With r2SCAN, we obtain for CaBi₂O₄ [Fdd2] a formation energy of -1.74 eV per atom. Calculations on Sr₂Cu(SeO₃)₂Cl₂ [P2₁/c] with r2SCAN yield a formation energy of -1.77 eV per atom.